DFT results

Al,Y-codoped polar orthorhombic (Pca2_1) HfO2 with Al on 3.12% and Y on 3.12% of the cation sites and compensating vacancies on 1.56% of the O sites, zero external stress, one Hf30AlYO63 SQS supercell, one domain, index 1 for the long axis and 3 for the polar axis, pointing along P relative to fluorite by HSE06 (remark: not checked against measurements) → piezoelectric constant e33 -1.36 C/m², piezoelectric constant e31 -2.04 C/m², piezoelectric constant e32 -1.37 C/m², piezoelectric constant e15 -0.33 C/m², piezoelectric constant e24 0.55 C/m²
wurtzite-structure GaN containing 16.7 at.% calcium and 16.7 at.% silicon relative to total cations, (0001) film, 0% biaxial strain, one Ga32Ca8Si8N48 SQS, single-domain by PBEsol (remark: not checked against measurements) → piezoelectric constant e33 0.76 C/m², piezoelectric constant e31 -0.46 C/m², piezoelectric constant e15 -0.31 C/m², piezoelectric constant e31,f of a clamped film -0.73 C/m²
Ca-doped polar orthorhombic Hf0.25Zr0.75O2 (Pca2₁) with Ca on 6.25% of cation sites and charge-compensating vacancies on 3.12% of O sites, zero external stress, one Zr23Hf7Ca2O62 SQS supercell, one domain, index 1 for the long axis and 3 for the polar axis, pointing along P relative to fluorite by LDA (remark: not checked against measurements) → piezoelectric constant e33 -1.37 C/m², piezoelectric constant e31 -0.41 C/m², piezoelectric constant e32 -1.57 C/m², piezoelectric constant e15 -0.04 C/m², piezoelectric constant e24 0.69 C/m²
cation-codoped polar orthorhombic HfO2 containing La (9.38% of cation sites) and V (9.38% of cation sites), zero external stress, one Hf26La3V3O64 SQS supercell, one domain, index 1 for the long axis and 3 for the polar axis, pointing along P relative to fluorite by r²SCAN+rVV10 (remark: not checked against measurements; the polar phase is strongly distorted) → piezoelectric constant e33 -2.35 C/m², piezoelectric constant e31 -4.62 C/m², piezoelectric constant e32 -2.59 C/m², piezoelectric constant e15 -0.51 C/m², piezoelectric constant e24 0.71 C/m²
cation-codoped polar orthorhombic Hf0.5Zr0.5O2 containing Al (3.12% of cation sites) and P (3.12% of cation sites), zero external stress, one Hf15Zr15AlPO64 SQS supercell, one domain, index 1 for the long axis and 3 for the polar axis, pointing along P relative to fluorite by HSE06 (remark: not checked against measurements) → piezoelectric constant e33 -1.58 C/m², piezoelectric constant e31 -2.38 C/m², piezoelectric constant e32 -1.71 C/m², piezoelectric constant e15 -0.42 C/m², piezoelectric constant e24 0.35 C/m²
cadmium-doped wurtzite ZnO (8.33% of cation sites), (0001) film, 0% biaxial strain, one Zn44Cd4O48 SQS, single-domain by r²SCAN+rVV10 (remark: not checked against measurements) → piezoelectric constant e33 1.37 C/m², piezoelectric constant e31 -0.68 C/m², piezoelectric constant e15 -0.54 C/m², piezoelectric constant e31,f of a clamped film -1.44 C/m²
Hf0.5Zr0.5O2 (polar orthorhombic, Pca2_1) with Sr on 3.12% of cation sites and O-site vacancies of which 1.56% of O sites are compensating and 1.56% uncompensated, zero external stress, one Zr16Hf15SrO62 SQS supercell, one domain, index 1 for the long axis and 3 for the polar axis, pointing along P relative to fluorite by PBEsol (remark: not checked against measurements) → piezoelectric constant e33 -0.99 C/m², piezoelectric constant e31 -0.85 C/m², piezoelectric constant e32 -1.15 C/m², piezoelectric constant e15 0.05 C/m², piezoelectric constant e24 0.80 C/m²
wurtzite-structure GaN containing 25 at.% beryllium and 25 at.% germanium relative to total cations, no applied stress, one SQS realization with cell contents Ga24Be12Ge12N48, uniformly poled (one domain) by HSE06 (remark: not checked against measurements) → piezoelectric constant e33 0.52 C/m², piezoelectric constant e31 -0.24 C/m², piezoelectric constant e15 -0.16 C/m², piezoelectric constant e31,f of a clamped film -0.35 C/m²
Tm-doped polar orthorhombic HfO2 (Pca2₁) with Tm on 6.25% of cation sites and charge-compensating vacancies on 1.56% of O sites, zero external stress, one Hf30Tm2O63 SQS supercell, one domain, index 1 for the long axis and 3 for the polar axis, pointing along P relative to fluorite by PBEsol (remark: not checked against measurements) → piezoelectric constant e33 -1.24 C/m², piezoelectric constant e31 -1.30 C/m², piezoelectric constant e32 -1.32 C/m², piezoelectric constant e15 -0.18 C/m², piezoelectric constant e24 0.65 C/m²
Tb-doped polar orthorhombic Hf0.5Zr0.5O2 (Pca2₁) with Tb on 6.25% of cation sites and charge-compensating vacancies on 1.56% of O sites, zero external stress, one Hf15Zr15Tb2O63 SQS supercell, one domain, index 1 for the long axis and 3 for the polar axis, pointing along P relative to fluorite by r²SCAN+rVV10 (remark: not checked against measurements) → piezoelectric constant e33 -1.49 C/m², piezoelectric constant e31 -1.34 C/m², piezoelectric constant e32 -1.63 C/m², piezoelectric constant e15 -0.19 C/m², piezoelectric constant e24 0.65 C/m²
wurtzite GaN with Ca on 4.17% of the cation sites and Sn on 4.17% of the cation sites, stress-free, one quasi-random Ga44Ca2Sn2N48 cell, single domain by PBEsol (remark: not checked against measurements) → piezoelectric constant e33 0.84 C/m², piezoelectric constant e31 -0.44 C/m², piezoelectric constant e15 -0.31 C/m², piezoelectric constant e31,f of a clamped film -0.68 C/m²
cation-codoped polar orthorhombic HfO2 containing Sr (3.12% of cation sites) and W (3.12% of cation sites), zero external stress, one Hf30SrWO64 SQS supercell, one domain, index 1 for the long axis and 3 for the polar axis, pointing along P relative to fluorite by HSE06 (remark: not checked against measurements) → piezoelectric constant e33 -1.52 C/m², piezoelectric constant e31 -2.66 C/m², piezoelectric constant e32 -1.59 C/m², piezoelectric constant e15 -0.41 C/m², piezoelectric constant e24 0.54 C/m²